Simulation summary

Ga1 Sr2 Zn1 in #160 by PET-OMat-S (machine-learned potential) → C44 5.55 GPa, VRH Poisson's ratio 0.281, longitudinal sound velocity vl (polycrystalline) 2.998 km/s, polycrystalline transverse sound velocity 1.656 km/s, Debye temperature from elastic constants 168.3 K